Formula  Case  Functional  Remark  Bader atomic charge q(Cl) in the electronic ground state [e]  Q_Bader of Cl (final state, incl. core-hole charge) [e]  Gain in QTAIM electron population of the adsorbate due to the core hole (exaggerates the charge transfer)  Peak-to-peak variation of the initial-state chlorine 2p3/2 shift among like atoms [eV]
low-cristobalite SiO₂ (101) facet terminated by single silanols at 4.9/nm²  Cl atom (in Cl2HO3Si; bonded to Si; one of 2 alike) of the adsorbed product of the step O-SiHCl2* + O3 → O-SiCl2(OOOH)* (earlier: SiHCl3 binds at O-H and loses Cl as HCl), coverage 0.61 per nm²  r²SCAN on r²SCAN+rVV10 geometries  the product may have lower forms  -0.73  0.06  0.09  0.18